Within AMSET without the carriers' screening of phonons (r2SCAN's bands fitted to HSE06's, with spin-orbit coupling), wurtzite-stannite copper cadmium germanium sulfide is found to have a share of polar phonons in the pure crystal's scattering of electrons at 600 K of 93 %, a ratio of the best axis's peak power factor with electrons at 600 K by AMSET to the worst axis's at that doping of 1.2, a peak power factor with electrons at 600 K by AMSET along the best axis of 6.5 μW/(cm K²), a conductivity with 10¹⁹ electrons per cm³ at 600 K by AMSET of 163 S/cm and a mobility with 10¹⁹ electrons per cm³ at 600 K by AMSET of 102 cm²/(V s). monoclinic Ga$_2$Ag$_2$SeS$_3$ (C2) was studied in AMSET without the carriers' screening of phonons (r2SCAN's bands fitted to HSE06's, with spin-orbit coupling), where its share of polar phonons in the pure crystal's scattering of electrons at 600 K equals 93 %, its ratio of the best axis's peak power factor with electrons at 600 K by AMSET to the worst axis's at that doping equals 1.1, its peak power factor with electrons at 600 K by AMSET along the best axis equals 4.6 μW/(cm K²), its conductivity with 10¹⁹ electrons per cm³ at 600 K by AMSET equals 133 S/cm and its mobility with 10¹⁹ electrons per cm³ at 600 K by AMSET equals 83 cm²/(V s). Within AMSET without the carriers' screening of phonons (r2SCAN's bands fitted to HSE06's, with spin-orbit coupling), high-temperature clinoenstatite (MgSiO3) (C2/c) is found to have a share of polar phonons in the pure crystal's scattering of electrons at 600 K of 98 %, a ratio of the best axis's peak power factor with electrons at 600 K by AMSET to the worst axis's at that doping of 1.1, a peak power factor with electrons at 600 K by AMSET along the best axis of 1.6 μW/(cm K²), a conductivity with 10¹⁹ electrons per cm³ at 600 K by AMSET of 21 S/cm and a mobility with 10¹⁹ electrons per cm³ at 600 K by AMSET of 13 cm²/(V s). tetragonal Cd$_2$Hg$_2$MgTe$_5$ (I-4m2) was studied in AMSET without the carriers' screening of phonons (r2SCAN's bands fitted to HSE06's, with spin-orbit coupling), where its share of polar phonons in the pure crystal's scattering of electrons at 600 K equals 97 %, its ratio of the best axis's peak power factor with electrons at 600 K by AMSET to the worst axis's at that doping equals 1.2, its peak power factor with electrons at 600 K by AMSET along the best axis equals 3.9 μW/(cm K²), its conductivity with 10¹⁹ electrons per cm³ at 600 K by AMSET equals 276 S/cm and its mobility with 10¹⁹ electrons per cm³ at 600 K by AMSET equals 172 cm²/(V s). orthorhombic AlCuSeS (I2$_1$2$_1$2$_1$) was studied in AMSET without the carriers' screening of phonons (r2SCAN's bands fitted to HSE06's, with spin-orbit coupling), where its share of polar phonons in the pure crystal's scattering of electrons at 600 K equals 96 %, its ratio of the best axis's peak power factor with electrons at 600 K by AMSET to the worst axis's at that doping equals 1.2, its peak power factor with electrons at 600 K by AMSET along the best axis equals 9.5 μW/(cm K²), its conductivity with 10¹⁹ electrons per cm³ at 600 K by AMSET equals 117 S/cm and its mobility with 10¹⁹ electrons per cm³ at 600 K by AMSET equals 73 cm²/(V s). trigonal InSiSe$_3$ (P-31m) was studied in AMSET without the carriers' screening of phonons (r2SCAN's bands fitted to HSE06's, with spin-orbit coupling), where its share of polar phonons in the pure crystal's scattering of electrons at 600 K equals 97 %, its ratio of the best axis's peak power factor with electrons at 600 K by AMSET to the worst axis's at that doping equals 1.2, its peak power factor with electrons at 600 K by AMSET along the best axis equals 4.9 μW/(cm K²), its conductivity with 10¹⁹ electrons per cm³ at 600 K by AMSET equals 148 S/cm and its mobility with 10¹⁹ electrons per cm³ at 600 K by AMSET equals 93 cm²/(V s). Within AMSET without the carriers' screening of phonons (r2SCAN's bands fitted to HSE06's, with spin-orbit coupling), trigonal PdSrTeO$_6$ (P312) is found to have a share of polar phonons in the pure crystal's scattering of electrons at 600 K of 94 %, a ratio of the best axis's peak power factor with electrons at 600 K by AMSET to the worst axis's at that doping of 4.5, a peak power factor with electrons at 600 K by AMSET along the best axis of 3.4 μW/(cm K²), a conductivity with 10¹⁹ electrons per cm³ at 600 K by AMSET of 1 S/cm and a mobility with 10¹⁹ electrons per cm³ at 600 K by AMSET of 1 cm²/(V s). Within AMSET without the carriers' screening of phonons (r2SCAN's bands fitted to HSE06's, with spin-orbit coupling), cubic ZnMg$_3$Te$_4$ (P-43m) is found to have a share of polar phonons in the pure crystal's scattering of electrons at 600 K of 98 %, a ratio of the best axis's peak power factor with electrons at 600 K by AMSET to the worst axis's at that doping of 1.0, a peak power factor with electrons at 600 K by AMSET along the best axis of 6.4 μW/(cm K²), a conductivity with 10¹⁹ electrons per cm³ at 600 K by AMSET of 92 S/cm and a mobility with 10¹⁹ electrons per cm³ at 600 K by AMSET of 57 cm²/(V s). rhombohedral HgMgTe$_2$ (R3m) was studied in AMSET without the carriers' screening of phonons (r2SCAN's bands fitted to HSE06's, with spin-orbit coupling), where its share of polar phonons in the pure crystal's scattering of electrons at 600 K equals 97 %, its ratio of the best axis's peak power factor with electrons at 600 K by AMSET to the worst axis's at that doping equals 1.8, its peak power factor with electrons at 600 K by AMSET along the best axis equals 4.2 μW/(cm K²), its conductivity with 10¹⁹ electrons per cm³ at 600 K by AMSET equals 282 S/cm and its mobility with 10¹⁹ electrons per cm³ at 600 K by AMSET equals 176 cm²/(V s). Within AMSET without the carriers' screening of phonons (r2SCAN's bands fitted to HSE06's, with spin-orbit coupling), trigonal CsAlSe$_2$O$_8$ (P-3) is found to have a share of polar phonons in the pure crystal's scattering of electrons at 600 K of 99 %, a ratio of the best axis's peak power factor with electrons at 600 K by AMSET to the worst axis's at that doping of 2.0, a peak power factor with electrons at 600 K by AMSET along the best axis of 1.3 μW/(cm K²), a conductivity with 10¹⁹ electrons per cm³ at 600 K by AMSET of 6 S/cm and a mobility with 10¹⁹ electrons per cm³ at 600 K by AMSET of 4 cm²/(V s). Within AMSET without the carriers' screening of phonons (r2SCAN's bands fitted to HSE06's, with spin-orbit coupling), orthorhombic Cu$_2$BaTe$_2$ (Pnma) is found to have a share of polar phonons in the pure crystal's scattering of electrons at 600 K of 98 %, a ratio of the best axis's peak power factor with electrons at 600 K by AMSET to the worst axis's at that doping of 7.5, a peak power factor with electrons at 600 K by AMSET along the best axis of 20.4 μW/(cm K²), a conductivity with 10¹⁹ electrons per cm³ at 600 K by AMSET of 35 S/cm and a mobility with 10¹⁹ electrons per cm³ at 600 K by AMSET of 22 cm²/(V s). triclinic rhenium ditelluride (P-1) was studied in AMSET without the carriers' screening of phonons (r2SCAN's bands fitted to HSE06's, with spin-orbit coupling), where its share of polar phonons in the pure crystal's scattering of electrons at 600 K equals 85 %, its ratio of the best axis's peak power factor with electrons at 600 K by AMSET to the worst axis's at that doping equals 3.7, its peak power factor with electrons at 600 K by AMSET along the best axis equals 32.9 μW/(cm K²), its conductivity with 10¹⁹ electrons per cm³ at 600 K by AMSET equals 26 S/cm and its mobility with 10¹⁹ electrons per cm³ at 600 K by AMSET equals 16 cm²/(V s). Within AMSET without the carriers' screening of phonons (r2SCAN's bands fitted to HSE06's, with spin-orbit coupling), rock-salt YN (Fm-3m) is found to have a share of polar phonons in the pure crystal's scattering of electrons at 600 K of 98 %, a ratio of the best axis's peak power factor with electrons at 600 K by AMSET to the worst axis's at that doping of 1.0, a peak power factor with electrons at 600 K by AMSET along the best axis of 14.6 μW/(cm K²), a conductivity with 10¹⁹ electrons per cm³ at 600 K by AMSET of 106 S/cm and a mobility with 10¹⁹ electrons per cm³ at 600 K by AMSET of 66 cm²/(V s). Within AMSET without the carriers' screening of phonons (r2SCAN's bands fitted to HSE06's, with spin-orbit coupling), tetradymite-type Bi2Te2Se (R-3m) (temperature: 600, bands: hse06, carriers: electrons, doping: 19) is found to have a share of polar phonons in the pure crystal's scattering of electrons at 600 K of 89 %, a rate at which polar phonons scatter electrons in the pure crystal at 600 K of 73.5 per ps, a conductivity with 10¹⁹ electrons per cm³ at 600 K by AMSET of 175 S/cm and a Seebeck coefficient with 10¹⁹ electrons per cm³ at 600 K by AMSET of -199 μV/K. rhombohedral PbSb$_2$Te$_4$ (R-3m) (temperature: 600, bands: hse06, carriers: electrons, doping: 19) was studied in AMSET without the carriers' screening of phonons (r2SCAN's bands fitted to HSE06's, with spin-orbit coupling), where its share of polar phonons in the pure crystal's scattering of electrons at 600 K equals 93 %, its rate at which polar phonons scatter electrons in the pure crystal at 600 K equals 51.0 per ps, its conductivity with 10¹⁹ electrons per cm³ at 600 K by AMSET equals 302 S/cm and its Seebeck coefficient with 10¹⁹ electrons per cm³ at 600 K by AMSET equals -168 μV/K. Within AMSET without the carriers' screening of phonons (r2SCAN's bands fitted to HSE06's, with spin-orbit coupling), trigonal Bi$_2$Pb$_2$Te$_4$Se (P-3m1) is found to have a share of polar phonons in the pure crystal's scattering of electrons at 600 K of 92 %, a ratio of the best axis's peak power factor with electrons at 600 K by AMSET to the worst axis's at that doping of 1.5, a peak power factor with electrons at 600 K by AMSET along the best axis of 31.5 μW/(cm K²), a conductivity with 10¹⁹ electrons per cm³ at 600 K by AMSET of 119 S/cm and a mobility with 10¹⁹ electrons per cm³ at 600 K by AMSET of 67 cm²/(V s). cubic NbTl$_3$Se$_4$ (I-43m) was studied in AMSET without the carriers' screening of phonons (r2SCAN's bands fitted to HSE06's, with spin-orbit coupling), where its share of polar phonons in the pure crystal's scattering of electrons at 600 K equals 96 %, its ratio of the best axis's peak power factor with electrons at 600 K by AMSET to the worst axis's at that doping equals 1.0, its peak power factor with electrons at 600 K by AMSET along the best axis equals 6.3 μW/(cm K²), its conductivity with 10¹⁹ electrons per cm³ at 600 K by AMSET equals 6 S/cm and its mobility with 10¹⁹ electrons per cm³ at 600 K by AMSET equals 4 cm²/(V s). Within AMSET without the carriers' screening of phonons (r2SCAN's bands fitted to HSE06's, with spin-orbit coupling), GaNaTe2 (I4/mcm) is found to have a share of polar phonons in the pure crystal's scattering of electrons at 600 K of 100 %, a ratio of the best axis's peak power factor with electrons at 600 K by AMSET to the worst axis's at that doping of 1.3, a peak power factor with electrons at 600 K by AMSET along the best axis of 4.8 μW/(cm K²), a conductivity with 10¹⁹ electrons per cm³ at 600 K by AMSET of 73 S/cm and a mobility with 10¹⁹ electrons per cm³ at 600 K by AMSET of 45 cm²/(V s). Within AMSET without the carriers' screening of phonons (r2SCAN's bands fitted to HSE06's, with spin-orbit coupling), cubic Be$_3$ZnTe$_4$ (P-43m) is found to have a share of polar phonons in the pure crystal's scattering of electrons at 600 K of 92 %, a ratio of the best axis's peak power factor with electrons at 600 K by AMSET to the worst axis's at that doping of 1.0, a peak power factor with electrons at 600 K by AMSET along the best axis of 37.3 μW/(cm K²), a conductivity with 10¹⁹ electrons per cm³ at 600 K by AMSET of 59 S/cm and a mobility with 10¹⁹ electrons per cm³ at 600 K by AMSET of 37 cm²/(V s). Within AMSET without the carriers' screening of phonons (r2SCAN's bands fitted to HSE06's, with spin-orbit coupling), orthorhombic barium digermanide (Pnma) is found to have a share of polar phonons in the pure crystal's scattering of electrons at 600 K of 93 %, a ratio of the best axis's peak power factor with electrons at 600 K by AMSET to the worst axis's at that doping of 2.9, a peak power factor with electrons at 600 K by AMSET along the best axis of 27.4 μW/(cm K²), a conductivity with 10¹⁹ electrons per cm³ at 600 K by AMSET of 21 S/cm and a mobility with 10¹⁹ electrons per cm³ at 600 K by AMSET of 13 cm²/(V s). Mo2SBr2 (Cmcm) was studied in AMSET without the carriers' screening of phonons (r2SCAN's bands fitted to HSE06's, with spin-orbit coupling), where its share of polar phonons in the pure crystal's scattering of electrons at 600 K equals 95 %, its ratio of the best axis's peak power factor with electrons at 600 K by AMSET to the worst axis's at that doping equals 74.5, its peak power factor with electrons at 600 K by AMSET along the best axis equals 13.8 μW/(cm K²), its conductivity with 10¹⁹ electrons per cm³ at 600 K by AMSET equals 15 S/cm and its mobility with 10¹⁹ electrons per cm³ at 600 K by AMSET equals 9 cm²/(V s). Within AMSET without the carriers' screening of phonons (r2SCAN's bands fitted to HSE06's, with spin-orbit coupling), rhombohedral aluminum monoxycarbide (R-3m) is found to have a share of polar phonons in the pure crystal's scattering of electrons at 600 K of 98 %, a ratio of the best axis's peak power factor with electrons at 600 K by AMSET to the worst axis's at that doping of 1.6, a peak power factor with electrons at 600 K by AMSET along the best axis of 3.9 μW/(cm K²), a conductivity with 10¹⁹ electrons per cm³ at 600 K by AMSET of 69 S/cm and a mobility with 10¹⁹ electrons per cm³ at 600 K by AMSET of 43 cm²/(V s). Within AMSET without the carriers' screening of phonons (r2SCAN's bands fitted to HSE06's, with spin-orbit coupling), rhombohedral CsKB$_2$H$_8$ (R-3m) is found to have a share of polar phonons in the pure crystal's scattering of electrons at 600 K of 99 %, a ratio of the best axis's peak power factor with electrons at 600 K by AMSET to the worst axis's at that doping of 1.2, a peak power factor with electrons at 600 K by AMSET along the best axis of 3.9 μW/(cm K²), a conductivity with 10¹⁹ electrons per cm³ at 600 K by AMSET of 5 S/cm and a mobility with 10¹⁹ electrons per cm³ at 600 K by AMSET of 3 cm²/(V s). monoclinic MgAg$_2$SiSe$_3$S (Cm) was studied in AMSET without the carriers' screening of phonons (r2SCAN's bands fitted to HSE06's, with spin-orbit coupling), where its share of polar phonons in the pure crystal's scattering of electrons at 600 K equals 94 %, its ratio of the best axis's peak power factor with electrons at 600 K by AMSET to the worst axis's at that doping equals 1.1, its peak power factor with electrons at 600 K by AMSET along the best axis equals 4.5 μW/(cm K²), its conductivity with 10¹⁹ electrons per cm³ at 600 K by AMSET equals 106 S/cm and its mobility with 10¹⁹ electrons per cm³ at 600 K by AMSET equals 66 cm²/(V s). trigonal Ag$_2$CaS$_2$ (P-3m1) was studied in AMSET without the carriers' screening of phonons (r2SCAN's bands fitted to HSE06's, with spin-orbit coupling), where its share of polar phonons in the pure crystal's scattering of electrons at 600 K equals 99 %, its ratio of the best axis's peak power factor with electrons at 600 K by AMSET to the worst axis's at that doping equals 1.5, its peak power factor with electrons at 600 K by AMSET along the best axis equals 3.8 μW/(cm K²), its conductivity with 10¹⁹ electrons per cm³ at 600 K by AMSET equals 66 S/cm and its mobility with 10¹⁹ electrons per cm³ at 600 K by AMSET equals 41 cm²/(V s). tetragonal CdMgSi$_2$P$_4$ (I-4) was studied in AMSET without the carriers' screening of phonons (r2SCAN's bands fitted to HSE06's, with spin-orbit coupling), where its share of polar phonons in the pure crystal's scattering of electrons at 600 K equals 93 %, its ratio of the best axis's peak power factor with electrons at 600 K by AMSET to the worst axis's at that doping equals 1.6, its peak power factor with electrons at 600 K by AMSET along the best axis equals 29.7 μW/(cm K²), its conductivity with 10¹⁹ electrons per cm³ at 600 K by AMSET equals 105 S/cm and its mobility with 10¹⁹ electrons per cm³ at 600 K by AMSET equals 65 cm²/(V s). monoclinic Y$_3$LaSe$_6$ (P2$_1$/m) was studied in AMSET without the carriers' screening of phonons (r2SCAN's bands fitted to HSE06's, with spin-orbit coupling), where its share of polar phonons in the pure crystal's scattering of electrons at 600 K equals 98 %, its ratio of the best axis's peak power factor with electrons at 600 K by AMSET to the worst axis's at that doping equals 11.9, its peak power factor with electrons at 600 K by AMSET along the best axis equals 7.1 μW/(cm K²), its conductivity with 10¹⁹ electrons per cm³ at 600 K by AMSET equals 14 S/cm and its mobility with 10¹⁹ electrons per cm³ at 600 K by AMSET equals 9 cm²/(V s). Within AMSET without the carriers' screening of phonons (r2SCAN's bands fitted to HSE06's, with spin-orbit coupling), monoclinic Cu$_2$SiS$_3$ (Cc) is found to have a share of polar phonons in the pure crystal's scattering of electrons at 600 K of 80 %, a ratio of the best axis's peak power factor with electrons at 600 K by AMSET to the worst axis's at that doping of 2.3, a peak power factor with electrons at 600 K by AMSET along the best axis of 8.3 μW/(cm K²), a conductivity with 10¹⁹ electrons per cm³ at 600 K by AMSET of 76 S/cm and a mobility with 10¹⁹ electrons per cm³ at 600 K by AMSET of 47 cm²/(V s). Within AMSET without the carriers' screening of phonons (r2SCAN's bands fitted to HSE06's, with spin-orbit coupling), Al2GeTe (I-42d) is found to have a share of polar phonons in the pure crystal's scattering of electrons at 600 K of 89 %, a ratio of the best axis's peak power factor with electrons at 600 K by AMSET to the worst axis's at that doping of 1.8, a peak power factor with electrons at 600 K by AMSET along the best axis of 35.8 μW/(cm K²), a conductivity with 10¹⁹ electrons per cm³ at 600 K by AMSET of 101 S/cm and a mobility with 10¹⁹ electrons per cm³ at 600 K by AMSET of 63 cm²/(V s). orthorhombic cesium fluorosulfite (Pnma) was studied in AMSET without the carriers' screening of phonons (r2SCAN's bands fitted to HSE06's, with spin-orbit coupling), where its share of polar phonons in the pure crystal's scattering of electrons at 600 K equals 96 %, its ratio of the best axis's peak power factor with electrons at 600 K by AMSET to the worst axis's at that doping equals 5.7, its peak power factor with electrons at 600 K by AMSET along the best axis equals 0.2 μW/(cm K²), its conductivity with 10¹⁹ electrons per cm³ at 600 K by AMSET equals 0.00 S/cm and its mobility with 10¹⁹ electrons per cm³ at 600 K by AMSET equals 0.0 cm²/(V s). rhombohedral BeZn$_3$S$_4$ (R3m) was studied in AMSET without the carriers' screening of phonons (r2SCAN's bands fitted to HSE06's, with spin-orbit coupling), where its share of polar phonons in the pure crystal's scattering of electrons at 600 K equals 95 %, its ratio of the best axis's peak power factor with electrons at 600 K by AMSET to the worst axis's at that doping equals 1.2, its peak power factor with electrons at 600 K by AMSET along the best axis equals 12.4 μW/(cm K²), its conductivity with 10¹⁹ electrons per cm³ at 600 K by AMSET equals 73 S/cm and its mobility with 10¹⁹ electrons per cm³ at 600 K by AMSET equals 46 cm²/(V s). tetragonal AlCd$_2$CuS$_4$ (I-4) was studied in AMSET without the carriers' screening of phonons (r2SCAN's bands fitted to HSE06's, with spin-orbit coupling), where its share of polar phonons in the pure crystal's scattering of electrons at 600 K equals 95 %, its ratio of the best axis's peak power factor with electrons at 600 K by AMSET to the worst axis's at that doping equals 1.1, its peak power factor with electrons at 600 K by AMSET along the best axis equals 4.1 μW/(cm K²), its conductivity with 10¹⁹ electrons per cm³ at 600 K by AMSET equals 93 S/cm and its mobility with 10¹⁹ electrons per cm³ at 600 K by AMSET equals 58 cm²/(V s).